Computed values

formula & symmetry & theory & remark & result \\
\hline
CsLiSnBr6 & P312 & HSE06 & - & ρ 3.511 g/cm3; average nearest-neighbor distance 2.752 Å; cell length a 7.008 Å; c lattice constant 8.207 Å; average distance from Br to its 2 nearest neighbors 2.689 Å \\
In4P3N & Cm, #8 & GFN1-xTB (tight binding) & without LO-TO splitting & ω_max(Γ) 385 cm^-1 \\